The band of the Si-H stretch of SiH bonded to Ge and two Si (one mode per cell) at the reacting site after the step Si2H6(g) → Si2H5* + H* (at the two atoms of one dimer (bare Si and bare Ge)) on otherwise H-covered Si(001)-2×1 (2.4 nm² cell) was studied in rev-vdW-DF2 (remark: the product may have lower forms), where its harmonic vibrational wavenumber ν̃ equals 2078 cm^-1.
Within RPBE at r2SCAN's lattice, F on O's site next to N on O's site in Si2N2O (Cmc21) (charge 0, Cs symmetry, local vibrational mode: the highest of 2, an asymmetric Si-N-Si stretch) (remark: its lab check passed, but had no case like this) is found to have an ω<sub>harm</sub> of 1275 cm^-1.
Within HSE06 at r2SCAN's lattice, H<sub>i</sub>–P<sub>Si</sub> in beta-silicon nitride (charge -2, C1 symmetry, local vibrational mode: the 2nd highest of 2, a bend or wag of H across its bond to N) is found to have an ω<sub>harm</sub> of 1216 cm^-1.
Within r2SCAN+rVV10, the band of the rock of CH3 bonded to C (mixed with the rock of CH3 bonded to N; the highest in wavenumber of 3 such; 5 modes per cell) at the reacting site after the step O-H* + Hf(NEtMe)4 → O-Hf(NEtMe)3* + HNEtMe on α-cristobalite SiO2(101) with 4.9 single silanols per nm² (1.6 nm² cell) (remark: such values missed their lab check in r2SCAN+rVV10; the product may have lower forms) is found to have an intensity-weighted band center in the harmonic approximation of 1075 cm^-1.